Calculations on an isolated pair of neutral Sr and Rh atoms (lowest electronic state found, relative to the separate atoms) with scalar-relativistic PBE0 (remark: not checked against measurements) yield an energy relative to the separated atoms at R = 0.7 Å of 840.0 eV, an energy relative to the separated atoms at R = 0.8 Å of 512.3 eV, an energy relative to the separated atoms at R = 0.9 Å of 308.9 eV, an energy relative to the separated atoms at R = 1 Å of 186.4 eV, an energy relative to the separated atoms at R = 1.1 Å of 113.5 eV and an energy relative to the separated atoms at R = 1.2 Å of 69.43 eV.
Calculations on bis(tert-butylimido)bis(dimethylamido)molybdenum adsorbed on a full inhibitor layer of (dimethylamino)trimethylsilane (bound by SiMe3(NMe2) + H* → SiC3H9* + C2H7N; 2.7 per nm²) on amorphous Al2O3 with 7.2 OH/nm² (1.11 nm² periodic slab model) with r2SCAN+rVV10 (remark: crowded by its periodic images; one patch of a glass that a learned potential made; the slab has a lower form) yield a nearest molecule-to-surface H-H distance of 1.92 Å, a z(Mo, precursor) − z(top heavy atom, undisturbed layer) of 1.9 Å and an adsorbate net charge from Bader analysis of 0.00 e.